First-principles data

Cd2B2O5 (cadmium pyroborate) (P-1)
functional: r2SCAN+rVV10
calculated band gap Eg: 3.16 eV

B3Sc6Sn2 (I4/mmm)
functional: r2SCAN
bulk modulus K: 84 GPa

I2Pb7Te6 (P-1)
functional: PBEsol
formation energy per atom: -0.39 eV/atom

Br3SbSr3 (Pm-3m)
functional: HSE06 with spin-orbit coupling
offset of the lowest direct bandgap above the fundamental bandgap (HSE06 hybrid functional with spin–orbit interaction): 0.00 eV
HSE06 band gap reduction due to spin-orbit coupling: 0.17 eV

CaGa2Ir3 (P6/mmm)
functional: r2SCAN
calculated band gap Eg: 0.00 eV

CoFe3O8Rb3 (P1)
functional: r2SCAN+U
magnetic moment per atom: 0.00 μ_B/atom

Tl3Bi2Br9 (P-3m1)
functional: PBE
formation energy per atom: -0.78 eV/atom

AgCrSe2 (P63mc)
functional: r2SCAN
largest altermagnetic band splitting: 0.26 eV
energy of the lowest non-altermagnetic order relative to the lowest altermagnetic order: 1.0 meV per magnetic atom